Computed values

| Formula | Symmetry | System | Functional | Result |
|---|---|---|---|---|
| hexagonal Mn5Si3 | P6_3/mcm | (0001) surface plane | RPBE | DFT (RPBE) adsorption energy for N* -0.50 eV |
| SrPbSnTeSe2 | Cm | no spin | r²SCAN+rVV10 | average volume per atom 31.2 A^3/atom |
| trigonal RhPtBi2 | P-3m1 | (10-10) surface plane, slab: large | RPBE | DFT (RPBE) adsorption energy for H* -0.29 eV; DFT (RPBE) adsorption energy for S* -0.37 eV; difference in energy of adsorption (H minus S) at the GGA-RPBE level 0.08 eV |
| monoclinic MgZn10Al18HfO40 | C2/m | - | DFT (r2SCAN) | average volume per atom 9.7 A^3/atom |
| cubic LiGdCu8Sb6F48 | Fm-3m | - | hybrid DFT (HSE06) | calculated bandgap energy 0.97 eV |
| monoclinic Na5SiO3N | P2_1/m | - | DFT (r2SCAN) | G-modulus 30 GPa; modulus of elasticity 76 GPa |
| monoclinic Sc2O2Te | P2_1/m | H interstitial defect | the study of a defect (r²SCAN+rVV10, against HSE06's band edges) | defect formation energy at mid-gap under the most favorable growth conditions 1.56 eV |
| LiAlC | Pnma | - | r²SCAN+rVV10 | density ρ 2.55 g cm⁻³; signed distance to the hull of all other phases (positive above) -64 meV/atom; crystal binding energy relative to isolated atoms 4.59 eV atom⁻¹ |